DFT results

Task: estimate the r2SCAN+rVV10 result for one CH4 molecule in hydrogenated a-SiCN containing 21 atom % H (Si46N32C26H28 supercell) (at the bottleneck of one cell, ring of 11 Si, 5 C and 6 N atoms, centered 1.82 Å from the nearest atom of the unperturbed glass, shortest contact H–H 1.73 Å) (remark: not checked against measurements; the glass is a bond-switching model; for the intact gas, which may also react with the glass; counted from a lower form of the glass).
Answer: barrier to diffusion (highest point of the easiest path through the glass, relative to the lowest site) 1.32 eV

Q: What does r2SCAN+rVV10 give for a lone Au atom on free-standing graphene with a 4-vacancy cluster comprising one C site and its three adjacent sites (adsorption site, 68-atom periodic sheet)?
A: The work function (on the atom's side) is 4.42 eV.